formula	symmetry	case	method	remark	Fermi contact hyperfine coupling a_iso of ¹⁷O [MHz]	oxygen-17 anisotropic hyperfine constant b, defined by A∥ = a + 2b [MHz]
monoclinic HfO₂	P2₁/c	O vacancy neighboring Si substituting for Hf, charge +1, spin 1/2, on the O site with 3 Hf at a mean 2.08 Å, about C1 symmetry, nucleus: O with 1 Si at 1.72 Å and 3 Hf at 2.23 to 2.58 Å, 3.86 Å from the atom with the most spin	r2SCAN on HSE06 geometries	this charge is never the stable one; in a test radical the isotropic part was over 25% off the all-electron value	-23.2	-4.65